DFT results

| crystal | symmetry | functional | formation energy [eV per atom] |
|---|---|---|---|
| Ru6Pd5Ni | Immm | r²SCAN | 0.3 |
| MoCo$_5$Al$_2$ | R-3m | MACE-MPA-0 (machine-learned potential) | -0.2 |